Calculated properties

According to rev-vdW-DF2, L21 Co2MnSn has a net magnetic moment of 1.3 μB/atom. Measurements on Co2MnSn (Fm-3m) find a saturation moment per atom of 1.25 μB (L2_1 Heusler, magnetic measurements).
At the PBE+D3 level, NbMn2 (P63/mmc) (remark: in its own antiferromagnetic order) shows a net magnetic moment of 0.0 μB/atom.
According to B3LYP, marcasite iron ditelluride has a net magnetic moment of 0.0 μB/atom.
At the r²SCAN+rVV10 level, CaFe4Sb12 skutterudite (remark: in its own antiferromagnetic order) shows a net magnetic moment of 0.0 μB/atom.